At the r2SCAN+rVV10 level, LiIn4Al3As6Te2 in P-4m2 shows a mean atomic volume of 26.8 Å³/atom.